Relaxed structures from a DFT study of Pt on Ag's site at the 1/2⟨110⟩ edge dislocation in Ag (Fm-3m)

They can include metastable forms and reference structures, such as a clean host or a free molecule. Learned potentials proposed many of the starting structures, and made any amorphous part.

The defect in the dipole's cell (Ag743Pt), relaxed in PBEsol with the first 500 atoms held:
744
Lattice="44.7243 0 0 0.0742 28.0606 2.4825 0 0 9.93" pbc="T T T"
Ag 2.851 1.278 0.74
Ag 5.831 1.37 0.713
Ag 8.823 1.406 0.7
Ag 11.834 1.407 0.698
Ag 14.84 1.382 0.706
Ag 21.371 8.113 0.733
Ag 38.652 0.923 0.821
Ag 41.619 1.02 0.801
Ag 44.594 1.149 0.772
Ag 2.205 8.219 0.763
Ag 18.615 8.267 0.823
Ag 4.942 8.344 0.886
Ag 15.89 8.344 0.969
Ag 7.666 8.354 1.034
Ag 10.408 8.318 1.119
Ag 13.159 8.323 1.093
Ag 7.291 3.689 1.427
Ag 10.323 3.689 1.405
Ag 13.361 3.683 1.412
Ag 16.388 3.652 1.448
Ag 1.283 3.509 1.516
Ag 19.396 3.549 1.497
Ag 4.277 3.631 1.471
Ag 28.517 10.221 1.529
Ag 31.339 10.193 1.513
Ag 34.165 10.188 1.512
Ag 36.99 10.206 1.524
Ag 39.812 10.262 1.542
Ag 34.188 3.17 1.587
Ag 37.128 3.201 1.586
Ag 40.073 3.27 1.574
Ag 43.03 3.377 1.551
Ag 25.702 10.288 1.553
Ag 22.903 10.407 1.585
Ag 42.62 10.367 1.566
Ag 0.684 10.513 1.605
Ag 20.121 10.562 1.635
Ag 39.712 17.345 1.584
Ag 3.462 10.659 1.667
Ag 6.243 10.733 1.748
Ag 17.342 10.686 1.708
Ag 42.49 17.479 1.653
Ag 0.55 17.631 1.697
Ag 3.353 17.748 1.724
Ag 6.171 17.817 1.743
Ag 14.646 17.824 1.748
Ag 9.02 10.729 1.817
Ag 11.79 10.718 1.832
Ag 14.562 10.723 1.789
Ag 8.997 17.844 1.758
Ag 11.822 17.844 1.761
Ag 8.808 5.973 2.09
Ag 11.844 5.965 2.076
Ag 14.892 5.957 2.115
Ag 17.975 5.896 2.209
Ag 5.738 5.956 2.161
Ag 41.464 5.625 2.344
Ag 23.972 5.651 2.331
Ag 44.409 5.737 2.311
Ag 21.005 5.773 2.288
Ag 2.676 5.865 2.253
Ag 38.246 19.675 2.345
Ag 29.819 5.511 2.363
Ag 32.726 5.492 2.366
Ag 35.631 5.503 2.367
Ag 38.542 5.545 2.361
Ag 26.904 5.562 2.354
Ag 35.565 12.558 2.35
Ag 38.371 12.588 2.378
Ag 41.173 12.672 2.41
Ag 43.964 12.809 2.443
Ag 7.437 27.154 2.445
Ag 10.408 27.176 2.444
Ag 13.383 27.163 2.445
Ag 2.026 12.96 2.481
Ag 18.78 12.996 2.5
Ag 4.818 13.067 2.527
Ag 40.976 19.775 2.482
Ag 40.269 26.726 2.541
Ag 43.249 26.849 2.509
Ag 1.503 26.981 2.479
Ag 4.472 27.089 2.455
Ag 7.614 13.105 2.576
Ag 10.404 13.104 2.605
Ag 13.193 13.098 2.594
Ag 15.985 13.076 2.55
Ag 43.745 19.926 2.555
Ag 1.839 20.052 2.575
Ag 4.688 20.14 2.578
Ag 7.549 20.188 2.581
Ag 10.413 20.203 2.584
Ag 13.275 20.193 2.583
Ag 37.287 26.649 2.564
Ag 1.36 1.215 3.238
Ag 4.34 1.331 3.207
Ag 7.325 1.394 3.187
Ag 10.328 1.41 3.181
Ag 13.339 1.399 3.183
Ag 16.335 1.353 3.197
Ag 31.307 7.837 3.17
Ag 34.17 7.833 3.171
Ag 25.595 7.933 3.179
Ag 28.447 7.867 3.174
Ag 37.033 7.854 3.174
Ag 39.893 7.911 3.177
Ag 22.768 8.042 3.195
Ag 42.737 8.008 3.181
Ag 0.821 8.142 3.21
Ag 36.953 14.933 3.188
Ag 39.749 14.986 3.238
Ag 37.169 0.891 3.308
Ag 40.134 0.966 3.295
Ag 43.105 1.082 3.269
Ag 19.987 8.192 3.252
Ag 3.578 8.291 3.299
Ag 42.539 15.107 3.282
Ag 0.601 15.26 3.319
Ag 17.251 8.322 3.375
Ag 6.304 8.363 3.445
Ag 3.395 15.386 3.351
Ag 6.198 15.457 3.383
Ag 9.004 15.478 3.409
Ag 11.808 15.476 3.415
Ag 14.612 15.46 3.395
Ag 0.195 22.325 3.434
Ag 3.134 22.431 3.405
Ag 6.052 22.502 3.391
Ag 8.961 22.537 3.387
Ag 11.866 22.54 3.388
Ag 14.774 22.515 3.392
Ag 14.527 8.338 3.522
Ag 41.941 22.197 3.485
Ag 9.034 8.334 3.572
Ag 11.785 8.315 3.603
Ag 38.895 22.092 3.571
Ag 5.781 3.67 3.93
Ag 8.806 3.692 3.894
Ag 11.843 3.686 3.887
Ag 14.876 3.675 3.91
Ag 41.549 3.32 4.047
Ag 44.516 3.442 4.017
Ag 2.778 3.575 3.977
Ag 17.894 3.609 3.955
Ag 27.108 10.249 4.022
Ag 29.928 10.204 4.002
Ag 32.752 10.188 3.993
Ag 35.578 10.193 3.999
Ag 38.402 10.228 4.015
Ag 24.3 10.341 4.05
Ag 41.218 10.309 4.035
Ag 38.321 17.31 4.025
Ag 35.658 3.181 4.069
Ag 38.599 3.23 4.064
Ag 44.016 10.436 4.065
Ag 21.511 10.482 4.09
Ag 2.073 10.59 4.115
Ag 41.101 17.405 4.104
Ag 18.733 10.634 4.151
Ag 4.852 10.708 4.189
Ag 15.952 10.715 4.233
Ag 43.88 17.557 4.16
Ag 1.949 17.695 4.195
Ag 4.76 17.789 4.216
Ag 7.584 17.835 4.234
Ag 10.41 17.846 4.244
Ag 13.234 17.837 4.239
Ag 43.327 24.556 4.23
Ag 1.575 24.684 4.197
Ag 4.529 24.784 4.176
Ag 7.472 24.844 4.168
Ag 10.412 24.866 4.168
Ag 13.353 24.854 4.169
Ag 7.633 10.738 4.27
Ag 10.406 10.721 4.314
Ag 13.175 10.72 4.3
Ag 40.337 24.427 4.273
Ag 16.433 5.937 4.64
Ag 7.278 5.972 4.6
Ag 10.327 5.968 4.559
Ag 13.363 5.963 4.571
Ag 19.499 5.839 4.736
Ag 4.199 5.92 4.693
Ag 28.363 5.532 4.842
Ag 31.273 5.498 4.847
Ag 34.178 5.494 4.849
Ag 37.086 5.52 4.848
Ag 25.441 5.602 4.827
Ag 40.001 5.581 4.837
Ag 22.495 5.708 4.795
Ag 42.932 5.678 4.812
Ag 1.173 5.801 4.769
Ag 34.163 12.555 4.823
Ag 36.968 12.568 4.845
Ag 39.773 12.623 4.877
Ag 42.57 12.736 4.909
Ag 0.633 12.886 4.944
Ag 39.609 19.711 4.902
Ag 2.988 27.04 4.948
Ag 5.954 27.127 4.931
Ag 14.869 27.143 4.93
Ag 8.922 27.17 4.926
Ag 11.896 27.174 4.927
Ag 3.421 13.022 4.986
Ag 17.383 13.045 5.007
Ag 6.216 13.094 5.035
Ag 42.354 19.851 5.01
Ag 38.779 26.68 5.037
Ag 41.759 26.784 5.008
Ag 44.739 26.916 4.976
Ag 9.01 13.107 5.078
Ag 11.798 13.101 5.087
Ag 14.588 13.092 5.058
Ag 0.425 19.994 5.052
Ag 3.261 20.101 5.06
Ag 6.118 20.168 5.062
Ag 8.981 20.199 5.065
Ag 11.844 20.201 5.067
Ag 14.705 20.178 5.064
Ag 44.594 1.149 5.736
Ag 2.851 1.278 5.705
Ag 5.831 1.37 5.678
Ag 8.823 1.406 5.665
Ag 11.834 1.407 5.663
Ag 14.84 1.382 5.671
Ag 29.877 7.848 5.654
Ag 32.739 7.832 5.652
Ag 35.602 7.84 5.655
Ag 27.019 7.895 5.659
Ag 38.464 7.878 5.658
Ag 24.177 7.982 5.667
Ag 41.318 7.954 5.66
Ag 21.371 8.113 5.698
Ag 44.147 8.07 5.673
Ag 2.206 8.219 5.728
Ag 38.352 14.95 5.695
Ag 41.145 15.039 5.744
Ag 38.651 0.923 5.786
Ag 41.619 1.02 5.766
Ag 18.615 8.267 5.788
Ag 43.932 15.184 5.784
Ag 1.997 15.329 5.818
Ag 4.796 15.429 5.849
Ag 4.942 8.344 5.851
Ag 15.89 8.344 5.934
Ag 16.013 15.44 5.86
Ag 7.601 15.472 5.88
Ag 10.407 15.479 5.898
Ag 13.21 15.471 5.89
Ag 43.437 22.262 5.939
Ag 1.668 22.382 5.9
Ag 4.594 22.471 5.879
Ag 7.507 22.523 5.871
Ag 10.414 22.542 5.87
Ag 13.32 22.531 5.872
Ag 7.666 8.354 5.999
Ag 40.428 22.137 6.005
Ag 10.408 8.318 6.084
Ag 13.159 8.323 6.058
Ag 4.277 3.631 6.436
Ag 7.291 3.689 6.392
Ag 10.324 3.689 6.37
Ag 13.361 3.683 6.378
Ag 16.388 3.652 6.413
Ag 40.073 3.27 6.54
Ag 43.03 3.377 6.516
Ag 1.283 3.509 6.481
Ag 19.396 3.549 6.462
Ag 28.517 10.221 6.494
Ag 31.34 10.193 6.478
Ag 34.165 10.188 6.477
Ag 36.99 10.206 6.489
Ag 25.702 10.289 6.518
Ag 39.812 10.262 6.507
Ag 42.62 10.367 6.531
Ag 39.712 17.345 6.549
Ag 34.188 3.17 6.552
Ag 37.128 3.201 6.55
Ag 22.903 10.407 6.55
Ag 0.684 10.512 6.57
Ag 20.121 10.562 6.6
Ag 3.462 10.659 6.632
Ag 42.49 17.479 6.618
Ag 8.942 24.859 6.65
Ag 6.243 10.733 6.713
Ag 17.343 10.687 6.673
Ag 0.55 17.631 6.662
Ag 3.353 17.748 6.689
Ag 6.171 17.817 6.708
Ag 8.997 17.844 6.723
Ag 11.822 17.844 6.725
Ag 14.646 17.824 6.713
Ag 41.834 24.489 6.733
Ag 0.092 24.622 6.695
Ag 3.054 24.738 6.667
Ag 6.001 24.819 6.653
Ag 14.825 24.834 6.654
Ag 11.883 24.864 6.651
Ag 9.02 10.73 6.781
Ag 11.79 10.718 6.797
Ag 14.563 10.723 6.754
Ag 38.835 24.379 6.779
Ag 11.843 5.965 7.041
Ag 5.738 5.956 7.126
Ag 8.807 5.973 7.055
Ag 14.893 5.957 7.08
Ag 2.676 5.865 7.218
Ag 17.974 5.896 7.174
Ag 29.819 5.511 7.328
Ag 32.726 5.492 7.331
Ag 35.631 5.503 7.332
Ag 38.542 5.546 7.326
Ag 26.904 5.562 7.319
Ag 41.464 5.625 7.309
Ag 23.972 5.651 7.296
Ag 44.409 5.737 7.276
Ag 21.005 5.773 7.252
Ag 35.565 12.558 7.314
Ag 38.371 12.589 7.343
Ag 38.246 19.675 7.31
Ag 41.173 12.673 7.375
Ag 43.964 12.809 7.408
Ag 2.026 12.96 7.446
Ag 40.976 19.775 7.447
Ag 1.503 26.981 7.444
Ag 4.472 27.089 7.42
Ag 7.437 27.154 7.41
Ag 10.408 27.176 7.409
Ag 13.383 27.163 7.411
Ag 18.78 12.996 7.465
Ag 4.818 13.067 7.492
Ag 7.614 13.105 7.541
Ag 15.985 13.076 7.515
Ag 43.745 19.926 7.52
Ag 1.839 20.052 7.54
Ag 4.688 20.14 7.543
Ag 7.549 20.188 7.546
Ag 10.413 20.203 7.549
Ag 13.275 20.193 7.548
Ag 37.287 26.649 7.529
Ag 40.269 26.726 7.506
Ag 43.249 26.849 7.474
Ag 10.404 13.104 7.57
Ag 13.192 13.098 7.559
Ag 10.327 1.41 8.146
Ag 13.339 1.398 8.148
Ag 31.307 7.837 8.135
Ag 34.17 7.833 8.136
Ag 25.595 7.933 8.144
Ag 28.447 7.867 8.139
Ag 37.033 7.854 8.139
Ag 39.893 7.911 8.141
Ag 42.737 8.008 8.146
Ag 43.105 1.082 8.234
Ag 1.36 1.215 8.203
Ag 4.34 1.331 8.172
Ag 7.325 1.394 8.152
Ag 16.335 1.353 8.162
Ag 22.768 8.043 8.16
Ag 0.821 8.142 8.175
Ag 19.987 8.192 8.217
Ag 36.954 14.932 8.153
Ag 39.749 14.986 8.203
Ag 42.539 15.107 8.247
Ag 37.169 0.891 8.273
Ag 40.134 0.966 8.26
Ag 3.578 8.291 8.264
Ag 17.251 8.322 8.34
Ag 0.601 15.26 8.284
Ag 3.395 15.386 8.316
Ag 6.198 15.457 8.348
Ag 6.304 8.363 8.41
Ag 9.004 15.478 8.374
Ag 11.808 15.476 8.38
Ag 14.612 15.46 8.36
Ag 41.941 22.198 8.45
Ag 0.196 22.325 8.399
Ag 3.134 22.43 8.37
Ag 6.052 22.502 8.356
Ag 8.961 22.537 8.352
Ag 11.866 22.54 8.353
Ag 14.774 22.515 8.357
Ag 9.034 8.333 8.537
Ag 14.527 8.338 8.487
Ag 38.895 22.092 8.536
Ag 11.785 8.315 8.568
Ag 2.778 3.575 8.942
Ag 17.894 3.609 8.92
Ag 5.782 3.67 8.895
Ag 8.805 3.692 8.86
Ag 11.843 3.686 8.852
Ag 14.877 3.675 8.874
Ag 35.658 3.181 9.034
Ag 38.599 3.23 9.029
Ag 41.55 3.319 9.012
Ag 44.516 3.442 8.982
Ag 27.108 10.249 8.987
Ag 29.928 10.204 8.967
Ag 32.752 10.188 8.958
Ag 35.578 10.193 8.964
Ag 38.402 10.228 8.98
Ag 24.3 10.341 9.015
Ag 41.218 10.309 9
Ag 44.016 10.436 9.03
Ag 38.321 17.309 8.989
Ag 21.51 10.483 9.055
Ag 2.073 10.59 9.08
Ag 18.732 10.634 9.116
Ag 41.101 17.405 9.068
Ag 43.88 17.557 9.124
Ag 4.529 24.783 9.141
Ag 7.472 24.844 9.133
Ag 10.413 24.866 9.133
Ag 13.353 24.854 9.134
Ag 4.852 10.708 9.154
Ag 7.633 10.737 9.235
Ag 15.952 10.715 9.198
Ag 1.949 17.695 9.159
Ag 4.761 17.789 9.18
Ag 7.584 17.835 9.198
Ag 10.41 17.847 9.208
Ag 13.234 17.837 9.203
Ag 40.337 24.427 9.238
Ag 43.327 24.556 9.195
Ag 1.575 24.684 9.162
Ag 10.405 10.721 9.279
Ag 13.175 10.721 9.265
Ag 10.328 5.968 9.524
Ag 13.363 5.963 9.535
Ag 16.434 5.937 9.606
Ag 7.278 5.973 9.566
Ag 1.173 5.801 9.734
Ag 19.5 5.839 9.701
Ag 4.199 5.92 9.658
Ag 28.363 5.532 9.807
Ag 31.273 5.498 9.812
Ag 34.178 5.494 9.814
Ag 37.086 5.52 9.813
Ag 25.441 5.602 9.792
Ag 40.001 5.581 9.802
Ag 22.495 5.708 9.76
Ag 42.932 5.678 9.777
Ag 34.163 12.555 9.788
Ag 36.968 12.568 9.81
Ag 39.773 12.623 9.842
Ag 42.57 12.736 9.874
Ag 0.633 12.886 9.909
Ag 39.609 19.711 9.866
Ag 44.739 26.916 9.94
Ag 2.988 27.04 9.912
Ag 5.954 27.127 9.895
Ag 14.869 27.143 9.894
Ag 8.921 27.17 9.89
Ag 11.896 27.174 9.892
Ag 3.421 13.022 9.951
Ag 17.383 13.045 9.972
Ag 6.216 13.094 10
Ag 9.01 13.106 10.043
Ag 14.588 13.092 10.023
Ag 42.354 19.851 9.974
Ag 0.425 19.994 10.016
Ag 3.261 20.101 10.024
Ag 6.118 20.168 10.026
Ag 8.981 20.199 10.029
Ag 11.844 20.201 10.031
Ag 14.705 20.178 10.028
Ag 38.779 26.68 10.001
Ag 41.759 26.784 9.972
Ag 11.798 13.101 10.052
Ag 29.877 7.848 10.619
Ag 32.739 7.832 10.617
Ag 35.602 7.84 10.62
Ag 27.019 7.895 10.624
Ag 38.464 7.878 10.623
Ag 24.177 7.982 10.632
Ag 41.318 7.954 10.625
Ag 44.147 8.07 10.638
Ag 38.352 14.95 10.66
Ag 41.145 15.039 10.708
Ag 43.932 15.184 10.748
Ag 1.997 15.329 10.782
Ag 4.796 15.429 10.813
Ag 16.014 15.439 10.824
Ag 7.601 15.472 10.844
Ag 4.595 22.471 10.843
Ag 7.507 22.523 10.835
Ag 10.414 22.542 10.834
Ag 13.32 22.531 10.836
Ag 10.406 15.479 10.862
Ag 13.21 15.471 10.854
Ag 43.437 22.262 10.903
Ag 1.668 22.382 10.864
Ag 40.428 22.137 10.969
Ag 3.054 24.739 11.631
Ag 6.002 24.819 11.617
Ag 14.825 24.834 11.618
Ag 8.943 24.859 11.614
Ag 11.883 24.864 11.615
Ag 38.835 24.379 11.743
Ag 41.834 24.489 11.697
Ag 0.092 24.622 11.659
Ag 17.827 1.309 0.728
Ag 26.766 0.945 0.819
Ag 29.736 0.879 0.828
Ag 32.712 0.856 0.828
Ag 35.684 0.869 0.827
Ag 23.793 1.053 0.796
Ag 20.81 1.187 0.763
Ag 22.384 3.413 1.54
Ag 28.304 3.215 1.582
Ag 31.248 3.173 1.586
Ag 25.352 3.295 1.568
Ag 25.837 17.384 1.589
Ag 23.061 17.523 1.656
Ag 20.272 17.665 1.699
Ag 17.466 17.769 1.727
Ag 32.778 19.72 2.149
Ag 30.037 19.694 2.217
Ag 35.522 19.694 2.202
Ag 32.761 12.556 2.338
Ag 27.154 12.612 2.386
Ag 29.957 12.569 2.354
Ag 24.357 12.709 2.422
Ag 27.312 19.723 2.369
Ag 21.568 12.854 2.459
Ag 24.586 19.819 2.489
Ag 25.285 26.755 2.538
Ag 22.301 26.887 2.506
Ag 19.325 27.014 2.472
Ag 16.354 27.111 2.452
Ag 21.812 19.962 2.555
Ag 18.989 20.08 2.574
Ag 16.137 20.155 2.58
Ag 31.273 26.629 2.574
Ag 34.284 26.621 2.571
Ag 28.271 26.665 2.563
Ag 19.319 1.252 3.227
Ag 31.375 14.932 3.156
Ag 34.163 14.929 3.153
Ag 25.788 15.02 3.244
Ag 28.582 14.951 3.194
Ag 28.252 0.906 3.308
Ag 31.22 0.857 3.308
Ag 34.197 0.856 3.309
Ag 25.28 0.995 3.292
Ag 22.304 1.116 3.261
Ag 23.001 15.15 3.289
Ag 20.213 15.298 3.326
Ag 17.416 15.407 3.36
Ag 20.646 22.357 3.433
Ag 17.697 22.454 3.404
Pt 26.621 22.126 3.55
Ag 23.638 22.234 3.485
Ag 29.665 22.066 3.636
Ag 32.747 22.067 3.676
Ag 35.809 22.061 3.655
Ag 32.775 17.314 3.921
Ag 35.544 17.302 3.948
Ag 23.87 3.349 4.038
Ag 20.892 3.481 4.002
Ag 27.224 17.339 4.03
Ag 30.004 17.305 3.955
Ag 26.83 3.249 4.059
Ag 29.777 3.189 4.067
Ag 32.717 3.165 4.068
Ag 24.448 17.449 4.108
Ag 21.667 17.595 4.162
Ag 18.871 17.723 4.196
Ag 16.057 17.802 4.22
Ag 22.229 24.588 4.225
Ag 19.254 24.713 4.193
Ag 16.298 24.803 4.174
Ag 31.236 24.338 4.34
Ag 34.287 24.339 4.343
Ag 37.326 24.35 4.317
Ag 28.192 24.356 4.305
Ag 25.224 24.453 4.268
Ag 34.152 19.714 4.643
Ag 31.404 19.712 4.65
Ag 36.887 19.675 4.749
Ag 31.36 12.559 4.826
Ag 28.677 19.676 4.77
Ag 28.555 12.584 4.851
Ag 25.754 12.654 4.886
Ag 22.961 12.778 4.922
Ag 25.959 19.771 4.904
Ag 17.839 27.067 4.942
Ag 20.175 12.93 4.961
Ag 23.201 19.885 5.011
Ag 20.403 20.025 5.05
Ag 29.756 26.629 5.047
Ag 26.778 26.705 5.038
Ag 23.801 26.811 5.002
Ag 20.814 26.951 4.97
Ag 17.565 20.122 5.06
Ag 32.774 26.618 5.054
Ag 35.787 26.628 5.05
Ag 32.769 14.931 5.631
Ag 35.557 14.928 5.649
Ag 20.811 1.186 5.726
Ag 17.828 1.309 5.693
Ag 29.98 14.935 5.654
Ag 27.185 14.975 5.701
Ag 24.394 15.078 5.75
Ag 26.767 0.946 5.786
Ag 29.738 0.881 5.793
Ag 32.709 0.854 5.791
Ag 35.683 0.868 5.791
Ag 23.791 1.054 5.761
Ag 21.607 15.225 5.79
Ag 18.815 15.359 5.825
Ag 22.12 22.295 5.937
Ag 19.16 22.409 5.897
Ag 16.232 22.488 5.879
Ag 28.128 22.083 6.049
Ag 25.128 22.179 5.982
Ag 31.228 22.065 6.148
Ag 37.35 22.067 6.102
Ag 34.282 22.065 6.153
Ag 31.39 17.312 6.413
Ag 34.158 17.311 6.41
Ag 28.305 3.216 6.547
Ag 25.352 3.296 6.533
Ag 22.383 3.413 6.505
Ag 28.616 17.309 6.473
Ag 36.931 17.297 6.465
Ag 25.835 17.388 6.546
Ag 31.249 3.174 6.551
Ag 23.057 17.519 6.62
Ag 20.27 17.664 6.663
Ag 17.465 17.769 6.692
Ag 23.721 24.523 6.73
Ag 20.738 24.654 6.69
Ag 17.774 24.764 6.664
Ag 29.714 24.343 6.809
Ag 32.761 24.339 6.826
Ag 35.81 24.341 6.816
Ag 26.713 24.417 6.791
Ag 32.776 19.72 7.114
Ag 30.035 19.694 7.184
Ag 35.522 19.695 7.167
Ag 29.958 12.568 7.319
Ag 32.761 12.556 7.304
Ag 27.313 19.698 7.326
Ag 27.154 12.612 7.351
Ag 24.357 12.709 7.387
Ag 21.568 12.854 7.424
Ag 24.582 19.816 7.447
Ag 19.325 27.013 7.436
Ag 16.355 27.111 7.416
Ag 21.809 19.961 7.519
Ag 18.987 20.079 7.54
Ag 16.137 20.155 7.544
Ag 31.265 26.623 7.533
Ag 34.281 26.619 7.534
Ag 28.273 26.669 7.533
Ag 25.285 26.76 7.508
Ag 22.304 26.884 7.468
Ag 31.374 14.934 8.121
Ag 34.162 14.929 8.118
Ag 22.301 1.12 8.228
Ag 19.319 1.252 8.192
Ag 28.583 14.949 8.159
Ag 25.788 15.019 8.207
Ag 28.252 0.908 8.272
Ag 31.226 0.865 8.276
Ag 34.198 0.857 8.274
Ag 25.28 0.995 8.256
Ag 23 15.149 8.254
Ag 20.212 15.297 8.291
Ag 17.415 15.407 8.325
Ag 23.624 22.234 8.449
Ag 20.634 22.356 8.397
Ag 17.694 22.454 8.369
Ag 26.642 22.12 8.526
Ag 29.688 22.071 8.602
Ag 32.76 22.067 8.641
Ag 35.81 22.061 8.619
Ag 30.002 17.31 8.922
Ag 32.773 17.316 8.886
Ag 35.543 17.301 8.913
Ag 26.83 3.249 9.024
Ag 29.777 3.19 9.033
Ag 32.719 3.168 9.034
Ag 23.87 3.35 9.003
Ag 20.891 3.482 8.967
Ag 27.225 17.333 8.994
Ag 24.447 17.443 9.07
Ag 21.666 17.595 9.127
Ag 16.298 24.804 9.14
Ag 18.871 17.723 9.162
Ag 16.057 17.802 9.186
Ag 25.213 24.46 9.244
Ag 22.224 24.589 9.189
Ag 19.253 24.714 9.157
Ag 31.242 24.342 9.303
Ag 34.288 24.34 9.307
Ag 28.219 24.373 9.29
Ag 37.325 24.35 9.282
Ag 31.402 19.714 9.617
Ag 34.152 19.714 9.607
Ag 28.668 19.691 9.736
Ag 36.887 19.675 9.715
Ag 28.556 12.585 9.817
Ag 31.359 12.561 9.791
Ag 25.754 12.654 9.851
Ag 22.962 12.778 9.887
Ag 20.175 12.931 9.926
Ag 25.947 19.74 9.875
Ag 20.812 26.952 9.934
Ag 17.839 27.068 9.907
Ag 23.202 19.888 9.975
Ag 20.404 20.026 10.016
Ag 17.564 20.123 10.025
Ag 29.772 26.644 10.018
Ag 32.775 26.62 10.018
Ag 35.787 26.629 10.015
Ag 26.778 26.701 10.008
Ag 23.792 26.82 9.97
Ag 29.977 14.94 10.62
Ag 32.768 14.931 10.596
Ag 35.557 14.928 10.614
Ag 27.185 14.975 10.666
Ag 24.394 15.078 10.715
Ag 21.608 15.227 10.756
Ag 18.815 15.36 10.79
Ag 16.233 22.488 10.844
Ag 22.122 22.297 10.901
Ag 19.162 22.41 10.865
Ag 25.138 22.17 10.987
Ag 28.163 22.092 11.073
Ag 31.232 22.068 11.114
Ag 34.282 22.065 11.122
Ag 37.349 22.067 11.067
Ag 28.609 17.323 11.44
Ag 31.388 17.312 11.379
Ag 34.158 17.31 11.374
Ag 36.931 17.297 11.43
Ag 17.775 24.764 11.63
Ag 23.709 24.528 11.691
Ag 20.736 24.655 11.655
Ag 32.766 24.343 11.794
Ag 35.809 24.341 11.781
Ag 26.711 24.398 11.755
Ag 29.738 24.358 11.778
